DFT results

Bi3InMo2O12 (C2/c), Pb on Bi's site, site 4e at 0 0.16 0.25 | HSE06 | transition level above valence band (+1/0) 0.75 eV | transition level below conduction band (+1/0) 3.20 eV | transition level above valence band (0/-1) 0.77 eV | transition level below conduction band (0/-1) 3.18 eV
sinoite (Si$_{2}$ON$_{2}$), zirconium-for-silicon substitution (ZrSi) | r2SCAN with HSE06 band edges | transition level above valence band (+1/0) 0.52 eV | transition level below conduction band (+1/0) 6.08 eV | transition level above valence band (0/-2) 5.46 eV | transition level below conduction band (0/-2) 1.15 eV
ZnBeSe2 (I-42d), N on Se's site | HSE06 | transition level above valence band (+1/0) 0.07 eV | transition level below conduction band (+1/0) 3.54 eV | transition level above valence band (0/-1) 0.10 eV | transition level below conduction band (0/-1) 3.51 eV
Cd2P6O17 (P21/c), O vacancy, site 2a at 0 0 0 | r2SCAN with HSE06 band edges (remark: further charges may be stable; By its imaginary polar vibration the perfect crystal would distort at 0 K, and these numbers are for the undistorted form) | transition level above valence band (+2/0) 2.75 eV | transition level below conduction band (+2/0) 3.69 eV